Task: estimate the r2SCAN meta-GGA result for InAl2BO6 in Pnma.
Answer: shear modulus of elasticity 107 GPa and E 274 GPa

Task: estimate the DD-RSH-CAM with spin-orbit coupling result for Y2Te2O7 in P2/c.
Answer: theoretical energy by which the lowest direct gap exceeds the band gap with the DD-RSH-CAM functional 0.19 eV

Task: estimate the r²SCAN+rVV10 result for Bi3La5 in P6_3/mcm (remark: the magnetic order is undecided).
Answer: magnetization M 0.21 Bohr magnetons per atom

Task: estimate the r2SCAN meta-GGA result for Hf3Cu4Sn4 in Cm.
Answer: mean atomic volume 20.7 Å³/atom